Simulation summary

CrFe2ZnN (P4/mmm) by SevenNet-0 (machine-learned potential) -> mean atomic volume 11 A^3/atom